| Formula | Case | Theory | Mean atomic charge of Ce from Bader analysis [e] | Mean atomic charge of Hf from Bader analysis [e] | Mean atomic charge of O from Bader analysis [e] |
|---|---|---|---|---|---|
| cerium-doped HfO2 in the polar Pca2_1 phase, Ce on 12.5% of cation sites | clamped to the polar phase's (001) plane at +2% biaxial strain, in its own lowest orientation, one quasi-random Hf28Ce4O64 cell | r²SCAN+rVV10 | 2.42 | 2.73 | -1.35 |